compound; theory; remark; result
Al0.6875Ga0.3125N/In0.1875Al0.8125N on Al0.6875Ga0.3125N(10−10); HSE06+SOC; -; "conduction band offset ΔEc (positive if lower in Al0.6875Ga0.3125N) -0.614 eV; calculated band gap Eg of Al0.6875Ga0.3125N 4.769 eV; calculated band gap Eg of In0.1875Al0.8125N 3.737 eV"
SiGe (12.5% Ge)/SiGe (53.125% Ge), (110) orientation, at the in-plane lattice constant of Si0.84375Ge0.15625; HSE06+SOC; -; "conduction band offset ΔEc (positive if lower in Si0.875Ge0.125) 0.127 eV; valence band offset ΔEv (positive if lower in Si0.46875Ge0.53125) -0.421 eV; calculated band gap Eg of Si0.875Ge0.125 1.072 eV; calculated band gap Eg of Si0.46875Ge0.53125 0.777 eV"
AlGaAs (18.75% Al)/GaAs, (110) orientation, at the in-plane lattice constant of GaAs; HSE06+SOC; -; "conduction band offset ΔEc (positive if lower in Al0.1875Ga0.8125As) -0.125 eV; valence band offset ΔEv (positive if lower in GaAs) -0.105 eV; calculated band gap Eg of Al0.1875Ga0.8125As 1.534 eV; calculated band gap Eg of GaAs 1.304 eV"
GaPSb (31.25% Sb)/InGaAs (12.5% In), (001) orientation, at the in-plane lattice constant of GaAs; HSE06+SOC; -; "conduction band offset ΔEc (positive if lower in GaP0.6875Sb0.3125) -0.465 eV; valence band offset ΔEv (positive if lower in In0.125Ga0.875As) 0.099 eV; calculated band gap Eg of GaP0.6875Sb0.3125 1.456 eV; calculated band gap Eg of In0.125Ga0.875As 1.089 eV"
Zn0.0625Cd0.75Mg0.1875S/ZnS0.375Se0.3125Te0.3125, (110) orientation, at the in-plane lattice constant of GaAs; HSE06+SOC; -; "conduction band offset ΔEc (positive if lower in Zn0.0625Cd0.75Mg0.1875S) 0.535 eV; valence band offset ΔEv (positive if lower in ZnS0.375Se0.3125Te0.3125) -0.962 eV; calculated band gap Eg of Zn0.0625Cd0.75Mg0.1875S 2.490 eV; calculated band gap Eg of ZnS0.375Se0.3125Te0.3125 2.063 eV"
Al0.0625Ga0.9375N/In0.25Al0.3125Ga0.4375N on GaN(0001); HSE06+SOC; -; "conduction band offset ΔEc (positive if lower in Al0.0625Ga0.9375N) -0.391 eV; calculated band gap Eg of Al0.0625Ga0.9375N 3.346 eV; calculated band gap Eg of In0.25Al0.3125Ga0.4375N 2.904 eV"
AlGaSb (50% Al)/InAlSb (18.75% In), (001) orientation, at the in-plane lattice constant of In0.375Ga0.625Sb; HSE06+SOC; -; "conduction band offset ΔEc (positive if lower in Al0.5Ga0.5Sb) 0.252 eV; valence band offset ΔEv (positive if lower in In0.1875Al0.8125Sb) 0.214 eV; calculated band gap Eg of Al0.5Ga0.5Sb 0.957 eV; calculated band gap Eg of In0.1875Al0.8125Sb 1.424 eV"
GaSb/Al0.625Ga0.375Sb on GaSb(001); HSE06+SOC; -; "conduction band offset ΔEc (positive if lower in GaSb) 0.436 eV; valence band offset ΔEv (positive if lower in Al0.625Ga0.375Sb) 0.277 eV; calculated band gap Eg of GaSb 0.589 eV; calculated band gap Eg of Al0.625Ga0.375Sb 1.302 eV"
BaZr0.75Sn0.25O3/BaSnO3, (001) orientation, at the in-plane lattice constant of BaSnO3; a dielectric-dependent hybrid+SOC; this method failed a lab check: barrier for electrons; conduction band offset ΔEc (positive if lower in BaZr0.75Sn0.25O3) -2.702 eV
MgSSe (37.5% Se)/MgS0.5Se0.4375Te0.0625, (001) orientation, at the in-plane lattice constant of InP; HSE06+SOC; -; "conduction band offset ΔEc (positive if lower in MgS0.625Se0.375) -0.040 eV; valence band offset ΔEv (positive if lower in MgS0.5Se0.4375Te0.0625) -0.388 eV; calculated band gap Eg of MgS0.625Se0.375 3.826 eV; calculated band gap Eg of MgS0.5Se0.4375Te0.0625 3.398 eV"
GaP/AlAsP (50% P), (001) orientation, at the in-plane lattice constant of AlAs0.5P0.5; HSE06+SOC; -; "conduction band offset ΔEc (positive if lower in GaP) -0.213 eV; valence band offset ΔEv (positive if lower in AlAs0.5P0.5) 0.424 eV; calculated band gap Eg of GaP 1.849 eV; calculated band gap Eg of AlAs0.5P0.5 2.060 eV"
SiGe (59.375% Ge)/Si, (001) orientation, at the in-plane lattice constant of Si0.5Ge0.5; HSE06+SOC; -; "conduction band offset ΔEc (positive if lower in Si0.40625Ge0.59375) -0.524 eV; valence band offset ΔEv (positive if lower in Si) 0.361 eV; calculated band gap Eg of Si0.40625Ge0.59375 0.955 eV; calculated band gap Eg of Si 0.793 eV"
SrTiO3/BaTiO3, (001) orientation, at the in-plane lattice constant of SrTiO3; a dielectric-dependent hybrid+SOC; this method failed a lab check: barrier for electrons; conduction band offset ΔEc (positive if lower in SrTiO3) -0.174 eV
InAs/In0.5625Ga0.4375As0.8125Sb0.1875, (001) orientation, at the in-plane lattice constant of InP; HSE06+SOC; -; "conduction band offset ΔEc (positive if lower in InAs) 0.198 eV; valence band offset ΔEv (positive if lower in In0.5625Ga0.4375As0.8125Sb0.1875) -0.110 eV; calculated band gap Eg of InAs 0.319 eV; calculated band gap Eg of In0.5625Ga0.4375As0.8125Sb0.1875 0.407 eV"
La0.5Bi0.5YO3/BaZr0.25Sn0.75O3 on BaZr0.25Sn0.75O3(001); a dielectric-dependent hybrid+SOC; this method failed a lab check: barrier for electrons; conduction band offset ΔEc (positive if lower in La0.5Bi0.5YO3) -1.022 eV
GeSn (6.25% Sn)/Si0.5Ge0.4375Sn0.0625, (001) orientation, at the in-plane lattice constant of Si0.25Ge0.75; HSE06+SOC; -; "conduction band offset ΔEc (positive if lower in Ge0.9375Sn0.0625) -0.140 eV; valence band offset ΔEv (positive if lower in Si0.5Ge0.4375Sn0.0625) 0.515 eV; calculated band gap Eg of Ge0.9375Sn0.0625 0.521 eV; calculated band gap Eg of Si0.5Ge0.4375Sn0.0625 0.896 eV"